First-principles data

| crystal | space group | case | theory | remark | result |
|---|---|---|---|---|---|
| MoP | P-6m2 | (11-20) surface, 9.7 Å film | PBE | - | surface formation energy 2.38 J m⁻² |
| SnSi₇Ge₈ | I-4m2 | neutral tin antisite on the germanium site (next to 3 Si and 1 Sn), 32-site supercell | LDA | - | calculated energy of the lowest unoccupied state relative to the highest occupied state 0.172 eV; calculated largest gap near E_F 0.252 eV |
| Cd₂TeSe | P-4m2 | - | PBE+D3(BJ) | - | K_0 44 GPa |
| SnBiSbTe4 | R3m | - | HSEsol | doubtful: the step to a band edge, which was taken from another method's bands, may not hold here | calculated minimum direct band gap 0.442 eV |